DFT results

r2SCAN gives a substitutional nickel impurity at the platinum site (Ni(Pt)) in PtIr₃ in C2/m, monoclinic (1-in-9 replacement) a density of electronic states g(E) within roughly 0.4 eV on either side of the Fermi level of 1.056 states/eV per atom.

SevenNet-l3i5 (machine-learned potential) gives a substitutional niobium impurity at the platinum site (Nb(Pt)) in L1₂-ordered AgPt₃ (1-in-24 replacement) a substitution energy of -1.96 eV.

LDA predicts that a (110) film of Cd2ZnSe3 (about 8 Å thick ({21-30} on the underlying hexagonal axes)) has a conduction band minimum below the vacuum level of 4.43 eV.

r2SCAN predicts that the (100) CeKSe₄ surface in P4/nbm, tetragonal (6.3 Å slab) has a computed band gap Eg of 0.57 eV. As measured, bulk CeKSe4 (P4/nbm) has a band gap of 1.59 eV.